DFT results

LaN$_{3}$O$_{6}$ [R3m], under biaxial strain of -3.6% in the (0001) plane, other dimensions fixed; PBEsol (remark: doubtful); electron band mass 5.96 m_0
zirconium nitride (ZrN) [P6$_{3}$/mmc]; PBEsol (remark: without LO-TO splitting); highest phonon wavenumber at q = 0 (without LO–TO splitting) 642 cm^-1
TiHfSi$_{4}$ (titanium hafnium silicide) [F222]; r2SCAN (remark: doubtful: it includes the strain energy of another functional's geometry); enthalpy of formation -0.47 eV per atom
HfTi$_{3}$Ge$_{2}$Si$_{6}$ [P2]; r2SCAN; calculated band gap 0.00 eV
TaVNbCN2 [Amm2], +1.5% biaxial strain in the (010) plane; r2SCAN; DOS near E$_{F}$ (about ±0.4 eV) 0.284 states/eV per atom; energy difference ΔE with respect to the unstrained lattice 8.407 meV/atom; average in-plane stress (tensile positive) 8.344 GPa
TaZrN$_{2}$ (tantalum zirconium nitride) [P3m1], 4.5 GPa; PBE; cell length a 3.285 angstrom; unit-cell edge length c 5.963 angstrom; mass density 8.944 g/cc; mean distance to the closest neighbouring atom 2.030 angstrom; minimum first-shell distance around Ta 1.973 angstrom; longest Ta–neighbour distance in the first coordination sphere 2.084 angstrom
TiCrN2 [P3m1], -0.75% uniaxial strain along [0001]; PET-OMat-S (machine-learned potential); average volume per atom 11.4 Å^3/atom
InCuH2O2 [C2]; WC (remark: doubtful: it includes the strain energy of another functional's geometry); enthalpy of formation -0.67 eV per atom
Ta$_{3}$NbC$_{4}$ (tantalum niobium carbide) [Pmmm]; r2SCAN (remark: doubtful: it includes the strain energy of another functional's geometry); relative energy vs. I4/mmm ordering -0.572 meV/atom
MgFeO2 [Pmmm], +0.5% biaxial strain in the (001) plane; LDA; largest atomic spin magnetic moment 3.263 μB; energy difference ΔE with respect to the unstrained lattice 0.374 meV/atom; average in-plane stress (tensile positive) 1.726 GPa
ZnHgSeTe [R3m]; Stillinger-Weber (force field); stiffness matrix element C44 20.04 GPa; Voigt-Reuss-Hill Poisson ratio ν$_{VRH}$ 0.345; longitudinal wave velocity of the polycrystalline aggregate 3.380 km s⁻¹; transverse wave speed c$_{T}$ in a polycrystalline solid 1.643 km s⁻¹; θ$_{D}$ from the mean sound velocity 181.7 K
In2GaAlS6 [R3]; PBEsol; mass density 4.376 g/cc; mean distance to the closest neighbouring atom 2.444 angstrom; cell length a 6.340 angstrom; unit-cell edge length c 16.97 angstrom; average S-site bond length (first coordination sphere) 2.480 angstrom
NaMgNdHg [F-43m], +2% uniaxial strain along [001], other dimensions held; PBE (remark: not the ground state); DOS near E$_{F}$ (about ±0.2 eV) 4.780 states/eV per atom; average band velocity magnitude at E$_{F}$ 0.650 10⁵ m/s; spin polarization P close to the Fermi level 79.19 %; largest atomic spin magnetic moment 3.495 μB
ScTaNi2Ga2 [Pmc2_1]; MACE-MPA-0 (machine-learned potential); bulk modulus K 137 GPa
Mo$_{2}$P$_{3}$F$_{3}$ [Cmmm]; PBE; θ$_{D}$ from the mean sound velocity 415.9 K
YGa$_{2}$N$_{3}$ (yttrium gallium nitride) [P-3m1]; r2SCAN; VRH shear modulus G 85.47 GPa; VRH Young's modulus 224.4 GPa; stiffness matrix element C11 358.3 GPa; stiffness matrix element C12 141.6 GPa; stiffness matrix element C13 93.86 GPa